Relaxed structures from a DFT study of an ordered monolayer of the phosphonic acid C11H25O4P (R-PO(OH)2 → RPO3H* + ½ H2, R = 11-hydroxyundecyl) on bare NiAl(110)

They can include metastable forms, forms that only their symmetry keeps from distorting, and reference structures, such as a clean host or a free molecule. Many lattices were held, and may come from another functional. Learned potentials proposed many of the starting structures, and made any amorphous part.

A slab (8 Al, 11 C, 24 H, 8 Ni, 4 O and 1 P atoms), relaxed in rev-vdW-DF2 with the first 8 atoms held:
56
Lattice="-2.8575 4.0411 0 -2.8575 -4.0411 0 0 0 42" pbc="T T F"
Ni -2.857 -2.02 1
Al -4.286 0 1
Al -1.429 0 1
Ni -2.857 2.021 1
Al -1.429 -2.021 3.021
Ni -2.857 0 3.021
Ni 0 0 3.021
Al -1.429 2.021 3.021
Al -4.286 0 5.019
Al -1.432 0.002 5.008
Ni -2.857 -2.022 5.111
Ni -2.86 2.021 5.054
Ni -2.849 0.009 6.891
Ni -0.012 -0.002 6.889
Al -4.268 2.02 7.371
Al -1.451 2.029 7.387
O -1.571 -2.046 9.247
O -4.142 -1.966 9.293
H -2.609 3.579 9.936
P -2.846 -2.303 10.065
O -2.852 -3.805 10.598
H -2.744 -0.284 11.224
C -2.815 -1.333 11.571
H -3.576 2.314 11.947
H -3.797 -1.438 12.066
C -1.66 -1.671 12.52
H -4.68 1.372 12.966
H -1.433 0.381 13.147
C -1.516 -0.618 13.618
H -5.102 -0.848 13.915
H -2.44 -0.591 14.228
C -3.168 3.199 14.529
H -3.229 2.196 14.995
H -3.005 -2.815 15.149
C -0.188 0.223 15.619
H -3.766 0.051 15.917
H -1.109 0.219 16.234
C -4.69 0.042 16.529
H -4.728 -0.96 17.001
H -1.7 -1.926 17.141
C -4.59 1.114 17.614
H -2.455 0.95 17.912
H -2.656 -2.941 18.224
C -3.377 0.942 18.527
H -3.41 -0.058 19.002
H -3.234 3.015 19.128
C -3.264 2.017 19.609
H -3.975 -2.2 19.847
H -4.173 2.016 20.241
C -2.022 1.835 20.484
H -2.06 0.846 20.982
H -4.741 -0.119 21.057
C -4.728 -1.113 21.534
O -3.469 -1.177 22.23
H -2.716 2.892 22.249
H -3.44 -2.015 22.729

A slab (8 Al, 11 C, 24 H, 8 Ni, 4 O and 1 P atoms), relaxed in rev-vdW-DF2 with the first 8 atoms held:
56
Lattice="-2.8575 4.0411 0 -2.8575 -4.0411 0 0 0 42" pbc="T T F"
Ni -2.857 -2.02 1
Al -4.286 0 1
Al -1.429 0 1
Ni -2.857 2.021 1
Al -1.429 -2.021 3.021
Ni -2.857 0 3.021
Ni 0 0 3.021
Al -1.429 2.021 3.021
Al -4.284 0 5.017
Al -1.43 -0.002 5.011
Ni -2.859 -2.022 5.053
Ni -2.857 2.021 5.113
Ni -2.85 -0.012 6.891
Ni -0.004 0.001 6.888
Al -4.263 -2.028 7.373
Al -1.445 -2.03 7.385
O -1.567 2.042 9.248
O -4.138 1.979 9.29
H -2.579 -3.557 9.9
P -2.841 2.325 10.058
O -2.839 3.835 10.565
H -2.806 0.336 11.291
C -2.824 1.4 11.593
H -3.56 -2.426 11.938
H -3.792 1.577 12.098
C -1.64 1.728 12.509
H -4.554 -1.259 12.831
H -1.745 -0.238 13.404
C -1.599 0.81 13.732
H -5.176 0.558 13.862
H -2.451 1.044 14.401
C -3.146 -3.139 14.513
H -2.923 -2.082 14.754
H -3.502 3.09 15.57
H -3.929 -0.483 15.803
C -0.3 0.077 15.8
C -4.652 0.001 16.487
H -1.048 0.498 16.499
H -4.265 1.025 16.66
H -2.647 -1.483 17.736
H -2.274 2.284 17.654
C -4.68 -0.758 17.813
C -3.296 -0.925 18.438
H -5.351 -0.235 18.523
H -2.823 0.069 18.561
H -4.151 1.616 19.644
H -3.822 -2.618 19.68
C -3.313 -1.641 19.789
C -1.911 -1.854 20.361
H -3.916 -1.056 20.507
H -1.42 -0.872 20.498
H -5.343 0.496 21.582
C -1.927 -2.598 21.689
O -3.47 1.054 22.133
H -2.985 1.858 22.396
H -2.44 -1.996 22.463

A slab (8 Al, 11 C, 24 H, 8 Ni, 4 O and 1 P atoms), relaxed in rev-vdW-DF2 with the first 8 atoms held:
56
Lattice="-2.8575 4.0411 0 -2.8575 -4.0411 0 0 0 42" pbc="T T F"
Ni -2.857 -2.02 1
Al -4.286 0 1
Al -1.429 0 1
Ni -2.857 2.021 1
Al -1.429 -2.021 3.021
Ni -2.857 0 3.021
Ni 0 0 3.021
Al -1.429 2.021 3.021
Al -4.285 0.003 5.02
Al -1.431 0.003 5.006
Ni -2.858 -2.018 5.108
Ni -2.858 2.025 5.056
Ni -2.843 0.017 6.888
Ni -0.016 0.004 6.886
Al -4.266 2.026 7.368
Al -1.449 2.04 7.379
O -1.572 -2.052 9.245
O -4.144 -1.957 9.282
H -2.604 3.583 9.938
P -2.851 -2.3 10.057
O -2.865 -3.801 10.594
H -2.754 -0.275 11.201
C -2.833 -1.32 11.557
H -3.823 -1.415 12.038
H -3.602 2.323 11.98
C -1.697 -1.648 12.532
H -1.873 -2.638 12.991
H -1.442 0.409 13.124
C -1.575 -0.575 13.614
H -2.329 3.179 14.026
H -2.528 -0.508 14.177
C -3.282 3.233 14.591
H -3.399 2.247 15.081
H -3.095 -2.768 15.158
C -0.328 0.286 15.654
H -3.927 0.078 16.058
H -1.277 0.325 16.224
C -4.878 0.105 16.626
H -4.959 -0.883 17.121
H -1.877 -1.849 17.183
C -4.805 1.206 17.684
H -2.687 1.022 18.074
H -2.897 -2.812 18.255
C -3.634 1.044 18.65
H -3.699 0.059 19.151
H -3.497 3.133 19.198
C -3.552 2.149 19.704
H -1.418 1.975 20.037
H -1.628 -1.87 20.299
C -2.349 1.987 20.635
H -5.11 0.049 21.16
H -2.409 1.012 21.156
C -2.247 3.108 21.661
H -3.119 3.081 22.345
O -3.873 -0.963 22.408
H -3.845 -1.799 22.91

A slab (8 Al, 11 C, 24 H, 8 Ni, 4 O and 1 P atoms), relaxed in rev-vdW-DF2 with the first 8 atoms held:
56
Lattice="-2.8575 4.0411 0 -2.8575 -4.0411 0 0 0 42" pbc="T T F"
Ni -2.857 -2.02 1
Al -4.286 0 1
Al -1.429 0 1
Ni -2.857 2.021 1
Al -1.429 -2.021 3.021
Ni -2.857 0 3.021
Ni 0 0 3.021
Al -1.429 2.021 3.021
Al -4.288 0.001 5.017
Al -1.427 0.001 5.011
Ni -2.858 -2.019 5.053
Ni -2.858 2.021 5.112
Ni -2.863 -4.026 6.89
Ni -2.853 0.001 6.888
Al -4.266 -2.008 7.386
Al -1.449 -2.011 7.372
O -4.143 2.004 9.248
O -1.571 2.065 9.287
H -3.093 -0.462 9.935
P -2.867 1.739 10.063
O -2.869 0.239 10.601
H -2.966 3.761 11.215
C -2.89 2.714 11.566
H -2.125 -1.734 11.96
H -1.904 2.614 12.055
C -1.18 -1.663 12.526
H -3.864 1.388 12.984
H -1.412 0.396 13.122
C -1.322 -0.594 13.609
H -3.448 -0.821 13.928
H -0.393 -0.553 14.212
C -2.52 -0.806 14.533
H -2.454 -1.802 15.013
H -2.658 1.272 15.127
C -2.631 0.274 15.609
H -4.771 0.129 15.898
H -1.712 0.265 16.227
C -3.851 0.119 16.515
H -3.827 -0.876 17.001
H -3.974 2.202 17.096
C -3.948 1.207 17.584
H -3.227 -2.982 17.878
H -3.026 1.197 18.197
C -2.306 -2.989 18.495
H -5.137 0.058 18.98
H -2.441 -0.91 19.077
C -2.415 -1.903 19.566
H -1.706 1.982 19.809
H -1.506 -1.905 20.198
C -3.657 -2.077 20.442
H -0.781 0.974 20.935
H -3.758 0.009 21.018
C -3.79 -0.991 21.493
H -2.947 -1.044 22.21
O -2.192 2.858 22.173
H -5.157 -0.469 22.827

A slab (20 Al, 22 C, 48 H, 20 Ni, 8 O and 2 P atoms), relaxed in rev-vdW-DF2 with the first 20 atoms held:
120
Lattice="-8.5724 8.0821 0 -2.8575 -4.0411 0 0 0 42" pbc="T T F"
Ni -2.857 -2.02 1
Al -4.286 0 1
Al -1.429 0 1
Ni -8.572 2.021 1
Ni -5.715 2.021 1
Ni -2.858 2.021 1
Al -10.001 4.041 1
Al -7.144 4.041 1
Al -4.286 4.041 1
Ni -8.572 6.062 1
Al -4.286 -2.021 3.021
Al -1.429 -2.021 3.021
Ni -5.715 0 3.021
Ni -2.857 0 3.021
Ni 0 0 3.021
Al -7.144 2.021 3.021
Al -4.286 2.021 3.021
Ni -8.572 4.041 3.021
Ni -5.715 4.041 3.021
Al -7.144 6.062 3.021
Al -4.308 -0.005 5.012
Ni -8.549 2.023 5.033
Ni -2.873 2.017 5.039
Al -9.98 4.04 5.015
Al -7.142 4.048 5.031
Al -4.296 4.035 5.036
Ni -8.575 6.064 5.033
Ni -2.854 -2.016 5.142
Al -1.421 0.007 5.056
Ni -5.725 2.022 5.126
Ni -5.732 -0.01 6.914
Ni -2.927 0.016 6.886
Ni -8.558 4.041 6.939
Ni -5.725 4.028 6.931
Ni -11.35 4.054 6.903
Al -7.122 6.056 7.169
Al -9.935 6.101 7.328
Al -4.327 -2.043 7.359
Al -7.191 2.003 7.436
Al -4.286 2.017 7.434
O -4.105 -2.121 9.232
O -1.548 -1.83 9.169
O -7.027 1.97 9.345
O -4.454 1.981 9.341
P -2.826 -1.784 10.019
H -5.321 4.506 9.951
H -3.096 0.398 10.074
P -5.738 2.324 10.128
O -5.716 3.849 10.585
O -2.965 -0.352 10.71
H -11.324 4.158 10.918
H -9.036 5.236 11.335
C -2.628 -2.927 11.384
H -5.836 0.35 11.354
C -5.767 1.409 11.668
H -3.628 1.684 11.947
H -3.472 -2.795 12.085
C -9.841 5.253 12.091
H -6.711 1.646 12.191
H -9.734 3.141 12.526
C -4.539 1.616 12.567
H -9.762 6.221 12.622
H -4.473 -0.492 12.987
H -7.472 4.14 13.049
H -4.622 2.578 13.104
C -9.638 4.099 13.074
H -2.224 0.467 13.525
C -4.377 0.455 13.551
H -10.454 4.106 13.824
C -8.291 4.134 13.796
H -8.192 2.005 14.18
C -3.035 0.447 14.28
H -5.207 0.463 14.285
H -8.197 5.082 14.36
H -2.985 -1.695 14.564
C -8.116 2.953 14.751
H -5.951 2.972 14.832
H -2.919 1.37 14.881
H -0.696 -0.821 15.125
C -2.858 -0.779 15.175
H -8.964 2.937 15.465
C -6.806 2.966 15.537
H -3.669 -0.806 15.929
C -1.505 -0.828 15.882
H -6.8 0.834 15.917
H -6.728 3.909 16.112
H -9.983 5.112 16.18
H -1.367 0.098 16.476
C -6.672 1.776 16.488
H -4.511 1.752 16.51
C -9.909 6.034 16.788
H -7.748 6.041 16.825
C -5.344 1.735 17.241
H -7.506 1.798 17.217
H -2.179 -2.095 17.505
H -5.346 -0.409 17.531
C -8.585 6.031 17.551
H -5.229 2.65 17.853
H -8.557 3.903 17.928
C -5.198 0.506 18.14
H -3.038 0.514 18.063
H -8.482 6.976 18.125
H -6.254 4.797 18.406
C -8.418 4.842 18.498
C -3.835 0.445 18.831
H -6.005 0.495 18.898
H -3.818 -1.717 18.984
C -7.047 4.828 19.176
H -9.218 4.865 19.262
H -1.661 -0.722 19.534
H -3.707 1.319 19.494
C -3.626 -0.834 19.631
H -7.085 2.698 19.577
H -6.899 5.764 19.747
C -6.853 3.644 20.105
O -2.322 -0.918 20.225
H -4.336 -0.892 20.473
O -5.478 3.647 20.541
H -7.535 3.721 20.973
H -5.366 2.954 21.216

A slab (20 Al, 22 C, 48 H, 20 Ni, 8 O and 2 P atoms), relaxed in rev-vdW-DF2 with the first 20 atoms held:
120
Lattice="-8.5724 8.0821 0 -2.8575 -4.0411 0 0 0 42" pbc="T T F"
Ni -2.857 -2.02 1
Al -4.286 0 1
Al -1.429 0 1
Ni -8.572 2.021 1
Ni -5.715 2.021 1
Ni -2.858 2.021 1
Al -10.001 4.041 1
Al -7.144 4.041 1
Al -4.286 4.041 1
Ni -8.572 6.062 1
Al -4.286 -2.021 3.021
Al -1.429 -2.021 3.021
Ni -5.715 0 3.021
Ni -2.857 0 3.021
Ni 0 0 3.021
Al -7.144 2.021 3.021
Al -4.286 2.021 3.021
Ni -8.572 4.041 3.021
Ni -5.715 4.041 3.021
Al -7.144 6.062 3.021
Ni -2.856 -2.017 5.03
Al -7.128 0.001 5.034
Al -4.286 -0.008 5.035
Al -1.452 0.003 5.017
Ni -8.557 2.022 5.05
Ni -2.878 2.016 5.036
Al -7.127 4.044 5.007
Ni -5.699 2.013 5.106
Al -10.009 4.039 5.055
Ni -8.585 6.067 5.142
Ni -5.699 -0.004 6.935
Ni -2.875 0.004 6.948
Ni -0.08 0.004 6.902
Ni -8.506 4.037 6.885
Ni -5.696 4.018 6.902
Al -4.303 -2.018 7.18
Al -7.099 6.073 7.283
Al -1.495 -2.052 7.374
Al -7.146 1.999 7.375
Al -4.241 2.021 7.483
O -7.25 6.243 9.129
O -9.815 5.979 9.23
O -7.05 1.928 9.315
O -4.47 2.042 9.389
H -5.369 4.551 9.835
P -8.512 6.213 10.007
P -5.788 2.349 10.101
H -2.953 -3.592 10.17
O -5.856 3.924 10.445
H -7.47 4.545 10.864
C -8.605 7.734 10.934
O -8.314 5.037 11.069
H -2.145 -0.296 11.424
H -10.478 3.815 11.422
H -5.89 0.493 11.516
C -5.879 1.579 11.724
H -3.941 -2.105 11.895
C -1.173 -0.217 11.944
H -7.987 2.11 11.941
H -4.93 1.797 12.245
C -7.094 1.997 12.584
C -3.923 -2.91 12.656
H -1.133 -1.04 12.683
H -6.536 4.091 12.741
H -2.93 -2.84 13.143
H -3.143 1.347 13.203
H -7.328 1.167 13.275
C -6.88 3.277 13.398
H -8.988 3.762 13.452
H -4.758 -0.505 13.58
C -2.151 1.396 13.692
H -7.757 5.857 13.954
H -6.06 3.111 14.123
C -8.129 3.741 14.15
C -4.833 -1.285 14.363
H -2.153 0.597 14.457
H -4.057 3.131 14.794
C -7.951 5.129 14.765
H -3.861 -1.266 14.893
H -8.386 3.009 14.94
H -10.05 5.629 14.968
H -5.593 1.214 15.173
C -5.948 -0.908 15.333
H -7.043 5.133 15.401
H -8.769 7.729 15.453
C -9.141 5.6 15.601
C -5.732 0.462 15.972
H -3.184 2.363 16.121
C -8.924 6.97 16.244
H -7.815 0.91 16.311
H -9.35 4.855 16.392
H -4.781 0.452 16.537
H -2.44 -0.656 16.577
H -6.473 3.017 16.673
H -7.984 6.95 16.83
C -6.869 0.905 16.89
H -3.956 -2.596 17.044
C -1.498 -0.682 17.16
C -6.647 2.292 17.492
H -7.011 0.166 17.7
H -8.758 2.687 17.746
C -1.288 0.68 17.821
H -1.639 -1.447 17.945
H -7.505 4.863 17.915
H -3.392 1.128 18.062
H -5.726 2.295 18.105
C -7.825 2.771 18.342
H -3.231 -3.394 18.446
H -4.896 -0.822 18.544
C -2.478 1.104 18.683
C -7.673 4.213 18.798
H -7.955 2.118 19.223
H -9.607 4.315 19.164
C -5.164 -1.57 19.317
H -2.657 0.358 19.477
H -6.796 4.323 19.458
O -8.795 4.688 19.557
O -3.555 2.827 19.943
H -4.347 -1.591 20.063
H -6.272 -0.414 20.481

A slab (20 Al, 22 C, 48 H, 20 Ni, 8 O and 2 P atoms), relaxed in rev-vdW-DF2 with the first 20 atoms held:
120
Lattice="2.8575 8.0821 0 -5.7149 4.0411 0 0 0 42" pbc="T T F"
Ni -2.857 2.021 1
Ni 0 2.021 1
Al -4.286 4.041 1
Al -1.429 4.041 1
Al 1.429 4.041 1
Ni -2.857 6.062 1
Ni 0 6.062 1
Al -1.429 8.082 1
Al 1.429 8.082 1
Ni -2.858 10.103 1
Ni 0 0 3.021
Al -1.429 2.021 3.021
Ni -2.857 4.041 3.021
Ni 0 4.041 3.021
Al -4.286 6.062 3.021
Al -1.429 6.062 3.021
Al 1.429 6.062 3.021
Ni -2.857 8.082 3.021
Ni 0 8.082 3.021
Al -1.429 10.103 3.021
Ni -2.827 2.005 5.029
Al -4.241 4.031 5.003
Al -1.411 4.039 5.029
Al 1.407 4.043 5.038
Al -1.47 8.09 5.002
Al 1.429 8.078 5.047
Ni -2.885 10.116 5.018
Ni 0.011 2.01 5.096
Ni -2.858 6.06 5.149
Ni -0.012 6.067 5.107
Ni -5.615 4.045 6.849
Ni -0.098 8.074 6.849
Ni -2.785 4.002 6.938
Ni -2.916 8.119 6.925
Ni -0.018 4.039 6.98
Al -1.434 10.108 7.134
Al -1.441 1.976 7.377
Al -4.292 6.067 7.371
Al -1.421 6.078 7.386
Al 1.443 6.077 7.42
O -1.562 1.247 9.112
O 1.383 6.711 9.178
O -4.103 5.807 9.268
O -1.629 6.416 9.259
H -2.132 3.745 9.673
P 1.544 8.041 9.933
H -4.988 4.689 10.016
P -2.768 5.785 10.063
O -2.397 4.286 10.466
O -5.579 4.082 10.566
H 1.371 4.127 10.861
H -0.469 7.553 11.042
H -0.436 9.994 11.112
C 0.458 8.052 11.36
H 0.491 2.795 11.621
C -3.073 6.568 11.657
C -4.322 7.467 11.715
H -1.724 1.966 11.909
H -2.172 7.146 11.918
C 0.189 9.476 11.859
H 0.941 7.422 12.129
H -3.153 5.753 12.397
H -0.364 5.404 12.516
H -1.673 11.275 12.705
C 1.364 4.201 13.037
H -3.576 9.033 13.003
H -1.366 8.855 13.245
C -0.502 9.545 13.221
C 0.015 4.831 13.383
C -3.844 2.882 13.516
H -2.983 3.577 13.459
H -0.725 4.027 13.565
H -4.06 7.567 13.866
H 0.189 9.197 14.014
H -0.159 0.593 14.219
H -1.74 6.811 14.279
H 0.792 6.579 14.396
C 0.108 5.735 14.616
H -4.331 5.209 14.863
C -1.683 11.139 14.863
C -5.13 4.458 15.024
H -2.488 10.386 14.97
C -1.23 6.285 15.107
H 0.586 5.168 15.438
H -1.891 5.441 15.388
H -3.826 2.86 15.687
H -1.421 2.245 15.767
H -0.454 8.095 16.005
H -2.975 8.246 15.952
H 0.178 2.81 16.269
C -1.098 7.24 16.296
C -0.062 0.672 16.384
C -0.623 2.086 16.519
H 1.991 8.012 16.555
C -2.442 7.765 16.795
H -0.582 6.723 17.126
H -3.066 6.91 17.121
H -5.025 4.545 17.181
H -2.453 4.101 17.447
H 1.601 5.826 17.422
H -0.746 4.511 17.662
H -1.649 9.584 17.675
C -1.152 2.413 17.916
C -2.339 8.762 17.952
C -1.559 3.88 18.062
H -2.009 1.754 18.162
C -3.707 9.345 18.309
H 1.311 4.48 18.544
H -0.361 2.183 18.658
H -1.909 8.255 18.835
H 0.656 7.637 19.019
H -2.912 11.096 19.33
C -1.816 4.308 19.507
C 2.027 6.28 19.477
O -1.939 5.728 19.638
H -1.029 6.099 19.701
O 0.74 6.918 19.674
H -2.757 3.869 19.882
H -1.002 3.929 20.156
H -3.467 9.801 20.422

A slab (20 Al, 22 C, 48 H, 20 Ni, 8 O and 2 P atoms), relaxed in rev-vdW-DF2 with the first 20 atoms held:
120
Lattice="-8.5724 8.0821 0 -2.8575 -4.0411 0 0 0 42" pbc="T T F"
Ni -2.857 -2.02 1
Al -4.286 0 1
Al -1.429 0 1
Ni -8.572 2.021 1
Ni -5.715 2.021 1
Ni -2.858 2.021 1
Al -10.001 4.041 1
Al -7.144 4.041 1
Al -4.286 4.041 1
Ni -8.572 6.062 1
Al -4.286 -2.021 3.021
Al -1.429 -2.021 3.021
Ni -5.715 0 3.021
Ni -2.857 0 3.021
Ni 0 0 3.021
Al -7.144 2.021 3.021
Al -4.286 2.021 3.021
Ni -8.572 4.041 3.021
Ni -5.715 4.041 3.021
Al -7.144 6.062 3.021
Al -7.137 -0.003 5.022
Al -4.299 0 5.011
Ni -5.731 2.022 5.032
Ni -2.845 2.017 5.021
Al -9.997 4.039 5.015
Al -7.137 4.047 5.05
Ni -8.571 6.061 5.039
Ni -2.856 -2.027 5.145
Al -1.431 -0.008 5.056
Ni -8.57 2.024 5.132
Ni -5.711 -0.008 6.929
Ni -2.924 -0.023 6.904
Ni -11.382 4.013 6.913
Ni -8.594 4.053 6.917
Ni -5.673 4.058 6.917
Al -4.288 2.02 7.151
Al -4.355 -2.074 7.365
Al -7.079 2.046 7.38
Al -9.978 6.065 7.403
Al -7.146 6.044 7.458
O -7.182 2.101 9.249
O -4.229 -2.151 9.285
O -1.675 -1.884 9.261
O -6.885 5.947 9.373
H -2.521 0.588 9.817
P -2.98 -1.592 10.02
H -8.143 4.529 9.973
P -8.438 2.326 10.1
O -3.15 -0.034 10.28
O -8.51 3.843 10.591
H -5.55 3.433 10.889
H -8.475 7.781 11.006
H -6.758 -0.012 11.108
C -4.909 4.035 11.559
C -2.872 -2.26 11.677
C -8.286 1.436 11.653
C -3.096 -3.762 11.886
H -1.849 -1.991 11.982
H -1.319 0.099 11.997
H -6.422 5.498 12.132
H -3.553 -1.666 12.312
H -7.611 2.043 12.285
H -4.953 1.327 12.392
H -3.323 1.935 12.671
H -8.333 5.768 12.784
H -9.833 3.92 12.937
C -4.879 3.422 12.964
C -4.361 1.987 13.055
C -10.918 3.857 13.138
H -5.902 3.458 13.389
H -7.122 0.027 13.624
C -8.411 6.493 13.619
H -9.469 6.467 13.942
H -2.544 -3.515 13.964
H -4.52 -0.644 14.035
H -2.875 -0.051 14.325
C -4.413 1.467 14.496
H -6.468 6.054 14.481
H -7.739 3.891 14.607
C -3.922 0.031 14.68
C -7.532 6.049 14.787
H -5.455 1.541 14.867
H -3.817 2.14 15.145
C -7.901 4.685 15.362
H -8.986 4.674 15.583
H -7.616 6.803 15.592
H -4.111 -2.57 15.68
H -2.477 -1.979 16.02
C -4.012 -0.452 16.13
C -3.534 -1.891 16.34
H -5.062 -0.364 16.475
H -6.058 4.303 16.457
C -7.145 4.372 16.653
H -3.423 0.226 16.778
H -7.23 2.202 16.932
H -8.747 3.058 17.21
H -7.285 5.235 17.329
H -0.963 -0.453 17.369
C -7.657 3.123 17.374
H -10.739 4.151 17.697
C -3.663 -2.365 17.79
C -0.364 0.227 18.005
H -4.717 -2.25 18.114
H -3.064 -1.703 18.444
C -7.428 3.168 18.889
H -9.256 2.064 19.13
H -6.354 3.05 19.128
H -7.717 4.18 19.225
C -0.506 -0.213 19.457
H -7.826 1.145 19.637
C -8.286 2.151 19.647
O -8.83 6.457 19.572
H -1.531 0.013 19.816
H -2.658 -3.681 20.087
H -8.313 6.286 20.393
C -8.596 2.583 21.075
H -8.913 3.638 21.083
O -6.863 5.908 21.642
H -7.718 2.486 21.742
H -6.631 4.963 21.708
